DFT results

formula  symmetry  system  method  result
FeCo2  R3m  +1.5% biaxial strain in the (10-10) plane  PBEsol  density of electronic states g(E) within roughly 0.2 eV on either side of the Fermi level 1.049 states/eV per atom; largest atomic spin magnetic moment 2.741 Bohr magnetons; mean in-plane normal stress in the tension-positive convention 4.806 GPa
SbNbS4  P-6m2  +2% biaxial strain in the (0001) plane  LDA  density of electronic states g(E) within roughly 0.2 eV on either side of the Fermi level 0.676 states/eV per atom; ΔE vs. the undeformed cell 8.186 meV/atom; mean in-plane normal stress in the tension-positive convention 3.323 GPa